First-principles data

According to HSE06 hybrid DFT, Fr3CsAt4 (Im-3m, no. 229) has a compression modulus of 10 GPa.